DFT results

CaMg$_3$Co$_2$H$_{12}$ in No. 115, wavelength: 555, thickness: 200 by DFT-r2SCAN → yellowness b* 30, chroma C* 39, share of sunlight that a flat surface absorbs 65 %, transmittance of daylight through a film 200 nm thick 3 %, width of the hyperbolic range of photon energy 0.00 eV, contrast of the reflectance between polarisations at 555 nm 5 points
Ga$_6$ON$_5$ in No. 156, wavelength: 555, thickness: 200 by DFT-PBEsol → yellowness b* 3, chroma C* 10, share of sunlight that a flat surface absorbs 79 %, transmittance of daylight through a film 200 nm thick 12 %, width of the hyperbolic range of photon energy 0.05 eV, contrast of the reflectance between polarisations at 555 nm 11 points
Mg2RhAg in Fm-3m, wavelength: 633, thickness: 10 by DFT-PBEsol → yellowness b* 6, chroma C* 10, share of sunlight that a flat surface absorbs 31 %, transmittance of daylight through a film 10 nm thick 41 %, width of the hyperbolic range of photon energy 0.00 eV, contrast of the reflectance between polarisations at 633 nm 0 points
Ba$_5$Tl$_3$ in No. 193, wavelength: 555, thickness: 10 by DFT-PBEsol → yellowness b* 12, chroma C* 12, share of sunlight that a flat surface absorbs 42 %, transmittance of daylight through a film 10 nm thick 40 %, width of the hyperbolic range of photon energy 0.00 eV, contrast of the reflectance between polarisations at 555 nm 18 points
La$_7$Te$_8$ in No. 225, wavelength: 633, thickness: 10 by r²SCAN+rVV10 → yellowness b* -14, chroma C* 15, share of sunlight that a flat surface absorbs 63 %, transmittance of daylight through a film 10 nm thick 76 %, width of the hyperbolic range of photon energy 0.00 eV, contrast of the reflectance between polarisations at 633 nm 0 points
Th$_2$P$_3$S in No. 51, wavelength: 633, thickness: 10 by DFT-r2SCAN → yellowness b* -9, chroma C* 9, share of sunlight that a flat surface absorbs 56 %, transmittance of daylight through a film 10 nm thick 43 %, width of the hyperbolic range of photon energy 1.10 eV, contrast of the reflectance between polarisations at 633 nm 11 points
Li$_5$Cu$_{12}$Al$_{12}$ in No. 217, wavelength: 1240, thickness: 10 by DFT-r2SCAN → yellowness b* 3, chroma C* 7, share of sunlight that a flat surface absorbs 23 %, transmittance of daylight through a film 10 nm thick 26 %, width of the hyperbolic range of photon energy 0.00 eV, contrast of the reflectance between polarisations at 1240 nm 0 points
Ru$_2$Ir in No. 63, wavelength: 633, thickness: 10 by DFT-PBEsol → yellowness b* 0.0, chroma C* 1, share of sunlight that a flat surface absorbs 23 %, transmittance of daylight through a film 10 nm thick 7 %, width of the hyperbolic range of photon energy 0.00 eV, contrast of the reflectance between polarisations at 633 nm 7 points
W$_5$B$_4$C$_3$ in No. 187, wavelength: 633, thickness: 10 by DFT-r2SCAN → yellowness b* -2, chroma C* 3, share of sunlight that a flat surface absorbs 54 %, transmittance of daylight through a film 10 nm thick 25 %, width of the hyperbolic range of photon energy 0.00 eV, contrast of the reflectance between polarisations at 633 nm 8 points
ScSiS in No. 156, wavelength: 633, thickness: 10 by DFT-PBEsol → yellowness b* -9, chroma C* 9, share of sunlight that a flat surface absorbs 53 %, transmittance of daylight through a film 10 nm thick 62 %, width of the hyperbolic range of photon energy 0.00 eV, contrast of the reflectance between polarisations at 633 nm 14 points
HfZrN$_2$ in No. 166, wavelength: 633, thickness: 10 by DFT-r2SCAN → yellowness b* 6, chroma C* 7, share of sunlight that a flat surface absorbs 38 %, transmittance of daylight through a film 10 nm thick 26 %, width of the hyperbolic range of photon energy 0.00 eV, contrast of the reflectance between polarisations at 633 nm 30 points
Na$_6$Zn$_5$Mo$_{11}$N$_{22}$ in No. 156, wavelength: 633, thickness: 10 by DFT-PBEsol → yellowness b* -5, chroma C* 5, share of sunlight that a flat surface absorbs 66 %, transmittance of daylight through a film 10 nm thick 44 %, width of the hyperbolic range of photon energy 0.51 eV, contrast of the reflectance between polarisations at 633 nm 11 points